Task: estimate the r2SCAN+rVV10 on r2SCAN geometries result for the recoil ejection of H from the surface of (100)-oriented Si slab with a 2×1 reconstruction and every dimer atom singly terminated by H (kick 25° from the outward normal at a random open azimuth to the H atom, which has 1 H-Si bond to the surface and is outermost, 1.18 nm² cell at 0 K) (remark: the same calculation in r2SCAN missed its lab check on differences between elements' cohesive energies).
Answer: single-point removal energy of neutral H with no geometry optimization 3.52 eV